Calculated properties

Task: estimate the rev-vdW-DF2 result for Hf1 Pt1 Si1 (space group #11).
Answer: N(E) within ~0.4 eV of E_F 0.273 states/eV per atom

Q: What does r2SCAN+SOC give for Ba3 N3 Ru1(0001) surface (space group #176) (5.5 Å film)?
A: The N(E) within ~0.2 eV of E_F is 1.212 states/eV per atom.

Q: What does r2SCAN+D3(BJ)-ATM give for perovskite YGaO3(100) surface (5.5 Å film)?
A: The electron affinity is 2.75 eV.

Task: estimate the PBE0 result for substitutional Ru on the Zn site in orthorhombic ZnSiN2 (12.5% Ru).
Answer: computed largest energy gap near the Fermi level 3.103 eV, computed gap between the highest occupied and lowest unoccupied levels 3.103 eV, total spin magnetic moment of the cell 2 μB and maximum spin magnetic moment on a single atom 1.264 μB

Task: estimate the r2SCAN+D3(BJ) result for Cu3 O4 Sn1 (space group #107) (remark: doubtful).
Answer: formation energy from the elements -0.73 eV atom⁻¹

Task: estimate the PBEsol result for a neutral Hf-on-Bi antisite defect in Bi2 Ga1 Hf6 (space group #189) (27-atom cell, from the pure elements).
Answer: formation enthalpy 2.25 eV

Task: estimate the PBEsol result for C1 N1 Ta4(010) surface (space group #12) (7.7 Å film).
Answer: work function Φ 3.74 eV

Q: What does PBEsol give for In4 Ni1 Pt2 (space group #166)?
A: The mean atomic volume is 20.0 Å^3/atom.

Task: estimate the PBEsol result for Pd1 Si2 Ti2 (space group #127).
Answer: N(E) within ~0.2 eV of E_F 0.527 states/eV per atom, shear modulus (VRH average) 103.5 GPa, aggregate Young's modulus Y (VRH) 258.0 GPa, second-order elastic constant C11 307.2 GPa, second-order elastic constant C12 111.3 GPa and second-order elastic constant C13 118.3 GPa

Q: What does r2SCAN give for a neutral Se-on-S antisite defect in P1 S1 Sc4 Se2 (space group #10) (32-atom cell)?
A: The N(E) within ~0.4 eV of E_F is 0.452 states/eV per atom.

Task: estimate the PBEsol result for Hf1 Mo1 Ni1 Ti1 (space group #99).
Answer: second-order elastic constant C13 112.9 GPa, second-order elastic constant C33 268.4 GPa, second-order elastic constant C44 49.41 GPa, Poisson's ratio from the Hill-averaged bulk and shear moduli 0.352, polycrystalline longitudinal elastic wave velocity v_l 4.876 km/s and transverse wave speed c_T in a polycrystalline solid 2.333 km/s

Task: estimate the r2SCAN result for Cl5 Cs1 Pb2(100) surface (space group #71) (8.7 Å film).
Answer: specific surface energy 0.19 J m-2

Q: What does r2SCAN+SOC give for Ge1 Sc5 Se5 (space group #12) (remark: doubtful: it includes the strain energy of another functional's geometry)?
A: The formation energy from the elements is -1.80 eV atom⁻¹.

Q: What does PBEsol give for Rb substituting for Cs in CsGdS2 (space group R-3m) (1 in 7)?
A: The computed largest energy gap near the Fermi level is 1.762 eV and the computed gap between the highest occupied and lowest unoccupied levels is 1.762 eV.

Q: What does HISS give for Ga2 Ge4 La3(010) surface (space group #12) (8.5 Å film)?
A: The N(E) within ~0.2 eV of E_F is 0.292 states/eV per atom.

Q: What does HSE06 give for a neutral vacant C site (site 1 of 3) in C4 O1 Zr8 (space group #115) (26-atom cell, from the pure elements) (remark: doubtful: it includes the strain energy of another functional's geometry)?
A: The formation enthalpy is 2.38 eV.

Task: estimate the r2SCAN result for Ba1 La1 Si2 (space group #11).
Answer: N(E) within ~0.4 eV of E_F 0.653 states/eV per atom

Task: estimate the r2SCAN result for Mo1 Si2 W1(110) surface (space group #99) (13.4 Å film).
Answer: specific surface energy 2.33 J m-2

Q: What does WC give for In2 Se1 Te1 (space group #166) (remark: doubtful: it includes the strain energy of another functional's geometry)?
A: The formation energy from the elements is -0.35 eV atom⁻¹.

Task: estimate the r2SCAN+rVV10 result for substitutional vanadium on the Cr site in Cr1 F3 O1 (space group #76) (1 in 8).
Answer: total spin magnetic moment of the cell 7 μB and maximum spin magnetic moment on a single atom 0.929 μB

Task: estimate the PBEsol result for Ba1 Cd2(110) surface (space group #74) (4.4 Å film) (remark: doubtful).
Answer: N(E) within ~0.2 eV of E_F 0.504 states/eV per atom

Task: estimate the PBEsol result for C2 In1 S1 Sc4 (space group #187).
Answer: N(E) within ~0.4 eV of E_F 0.365 states/eV per atom

Task: estimate the PBEsol result for Zn substituting for In in chalcopyrite AgInS2 (space group I-42d) (1 in 8).
Answer: energy of substitution 0.50 eV

Task: estimate the HSE06 result for Ga3 Ir2 Ni1 Ti3 (space group #189).
Answer: N(E) within ~0.4 eV of E_F 0.146 states/eV per atom

Task: estimate the HSE06 result for Br1 H1 K2 S1(010) surface (space group #11) (9.6 Å film).
Answer: electron affinity 1.49 eV

Task: estimate the MACE-MPA-0+D3(BJ) (machine-learned potential) result for a neutral Br vacancy in Cs2NaInBr6 (space group Fm-3m) (30-atom cell, from the pure elements).
Answer: formation enthalpy 2.36 eV

Task: estimate the r2SCAN+D3(BJ) result for substitutional W on the Ta site in Bi3 O7 Ta1 (space group #20) (1 in 4).
Answer: total spin magnetic moment of the cell 1 μB

Task: estimate the HSE06 result for a neutral vacant Al site (site 1 of 6) in Al3 As1 N1 Sb1 (space group #8) (36-atom cell).
Answer: N(E) within ~0.4 eV of E_F 0.119 states/eV per atom

Task: estimate the HSE06 result for kotulskite (PdTe).
Answer: N(E) within ~0.4 eV of E_F 0.412 states/eV per atom

Q: What does r2SCAN give for Rh5 Ti1 Zn2(100) surface (space group #139) (7.8 Å film)?
A: The N(E) within ~0.2 eV of E_F is 0.762 states/eV per atom.

Task: estimate the HSE06 result for a neutral O interstitial in Ca2Ir2GaSi (space group P4mm) (24-atom cell).
Answer: N(E) within ~0.4 eV of E_F 0.314 states/eV per atom

Task: estimate the r2SCAN result for La2 Ni1 O6 Zn1(11-20) surface (space group #148) (5.5 Å film).
Answer: electron affinity 5.76 eV